Computed values

crystal; space group; system; experiment; theory; remark; γ_surf [J m⁻²]
Al3PAs2; P3m1, #156; (11-20) slab, 4.0 Å thick; -; vdW-DF-cx; doubtful: it includes the strain energy of another functional's geometry; 0.85
CdO; F-43m; (110) surface, 5.4 Å film; CdO (Fm-3m): mean surface energy 0.5 J/m² (rough surface enthalpy from heat of dissolution of powder, heat of solution calorimetry); DFT (PBEsol); -; 0.84
rock salt HfN; -; (001) slab, 11.2 Å thick; -; DFT (PBE); doubtful: it includes the strain energy of another functional's geometry; 1.47
Nb3B2; P4/mbm, #127; (100) slab, 6.2 Å thick; -; DFT (PBEsol); -; 3.47
MoSi2-type AlAu2; -; (001) slab, 17.5 Å thick; -; PET-OMAD-S (machine-learned potential); -; 1.44
cubic BAs; F-43m; (110) surface, 15.3 Å film; -; PBE+D3(BJ); doubtful: it includes the strain energy of another functional's geometry; 1.93
ordered ZnSe0.8Te0.2; I-4m2, #119; (100) slab, 4.1 Å thick; -; DFT (PBE); -; 0.22
zeta-Nb4C3; -; (11-20) slab, 7.8 Å thick; -; DFT (PBEsol); -; 3.50
TiNbSi4; Amm2, #38; (010) slab, 7.1 Å thick; -; DFT (PBE); -; 1.80
Fe2CoNi; Pmmm, #47; (110) slab, 8.1 Å thick; -; MACE-MPA-0 (machine-learned potential); -; 2.10
TiFe; Pm-3m; (110) surface, 12.4 Å film; -; WC; doubtful: it includes the strain energy of another functional's geometry; 2.81
Tl; P63/mmc; (0001) surface, 8.3 Å film; Tl (phase not stated): mean surface energy 0.56 J/m² (553 K); r2SCAN meta-GGA; doubtful: it includes the strain energy of another functional's geometry; 0.37